First-principles data

formula & theory & result \\
\hline
cubic ZnAl$_2$S$_4$(100)/trigonal GeO$_2$(10$\bar{1}$1) junction & r²SCAN+rVV10 with HSE06 band edges & valence offset (film less substrate) 2.25 eV; conduction offset (film less substrate) 0.23 eV \\
GaAs–AlPSb (Sb fraction 0.375) heterointerface, coherently strained to (001)-oriented GaAs & HSE06 with spin–orbit coupling & electron barrier from the first layer into the second -0.044 eV; hole barrier from the first layer into the second 0.037 eV; theoretical first layer's gap 1.304 eV; theoretical second layer's gap 1.298 eV \\